Computed values

1. sodium aluminate [P63/mmc, #194]: r²SCAN calculated density 3.61 g/cm³, formation energy with respect to competing phases 40 meV per atom, E_coh per atom 5.36 eV per atom; vs measured: NaAlO2 (orthorhombic, Pna21): density = 2.754 g/cm³